{"formula": "reaction Mo(CH2CHCH2)Cp(CO)2* + H* → Mo(CH2CHCH2)(CO)2* + CpH* on Mo(321) precovered with 10.8 H per nm²", "case": "1.67 nm² cell", "xc": "rev-vdW-DF2", "remark": "the barrier may be too high, as the path starts above the reactants' lowest state; a lower path, on which other bonds change too, may exist; the barrier may be too low, as DFT didn't follow the whole path; DFT didn't follow the whole path", "dTS(Mo-C), breaking bond [Å]": 2.40, "dTS(C-H), forming bond [Å]": 1.52, "abs(ν_imag) at the TS, rigid slab [1/cm]": 945, "net Bader charge of the adsorbate at the transition state [e]": -2.67, "ΔZPE‡ (forward) [eV]": 0.03}